Task: estimate the PBE0-D3(BJ)//ωB97X-D3(BJ) result for the gas-phase dissociative ionization e⁻ + MoO2Cl(OH) → MoO2(OH) + Cl⁺ + 2 e⁻ (remark: not checked against measurements).
Answer: thermochemical threshold energy at 0 K 17.25 eV

Task: estimate the PBE0-D3(BJ)//ωB97X-D3(BJ) result for the gas-phase dissociative ionization e⁻ + MnH(CO)4 → MnH(CO)3 + CO⁺ + 2 e⁻ (remark: not checked against measurements; the double hybrid and the other functionals disagree; a ground state's spin is unsure).
Answer: thermochemical threshold energy at 0 K 15.44 eV